Simulation summary

Within DFT (r2SCAN), Al4Li3Ni2 (space group P-3m1, #164) is found to have a volumetric mass density of 3.54 g/cm3, an energy above the convex hull of competing phases of 15 meV per atom, a cohesive energy of 3.57 eV/atom and a N(E_F) of 0.29 per eV per atom. CuFePd2 (space group P4/mmm, #123) was studied in DFT (r2SCAN), where its volumetric mass density equals 10.20 g/cm3, its energy above the convex hull of competing phases equals 33 meV per atom, its cohesive energy equals 4.32 eV/atom and its N(E_F) equals 0.57 per eV per atom. Within r²SCAN+rVV10, BiCr2GdO8 (space group I-4m2, #119) is found to have a volumetric mass density of 6.04 g/cm3, an energy above the convex hull of competing phases of 38 meV per atom and a cohesive energy of 5.37 eV/atom. O9RaSi4 (space group P-6c2, #188) was studied in DFT (r2SCAN), where its volumetric mass density equals 4.57 g/cm3, its energy above the convex hull of competing phases equals 11 meV per atom and its cohesive energy equals 6.32 eV/atom.